Task: estimate the r2SCAN+U+rVV10 result for monoclinic C2 Cr1 Mg1 O6 (C2).
Answer: theoretical least direct gap 1.89 eV

In the lab, SrC2 (tetragonal, I4/mmm) shows a formation enthalpy of -84.5 kJ/mol (298 K).
Q: What does the RPA on formation and cohesion (on r2SCAN's orbitals) give for strontium dicarbide-II?
A: The formation energy by the RPA is -0.24 eV per atom and the cohesive energy by the RPA is 5.49 eV per atom.

Task: estimate the r²SCAN result for Mo7Si3 (P2/m).
Answer: net magnetic moment 0.0 μB/atom

Q: What does r2SCAN+rVV10 give for AgCu2SbO4 (P2/c)?
A: The net magnetic moment is 0.0 μB/atom.

Task: estimate the r2SCAN+rVV10 result for OsTe2Cl12 (P-1).
Answer: bulk modulus 15 GPa

Q: What does r²SCAN give for Ta2Zn4N (P-6)?
A: The density is 11.00 g/cm³, the energy above competing phases is 96 meV/atom, the cohesive energy is 4.17 eV/atom and the states at Fermi level is 0.24 per eV per atom.

Task: estimate the HSE result for Eu3Cu2Se4 (P-1).
Answer: theoretical band gap 0.0 eV

Task: estimate the r2SCAN+U result for Ruddlesden–Popper Sr3V2O7 (I4/mmm) (remark: not an altermagnet).
Answer: spin polarisation of a current along its best direction 0.00 %, largest altermagnetic splitting 0.00 eV and mean altermagnetic splitting 0.000 eV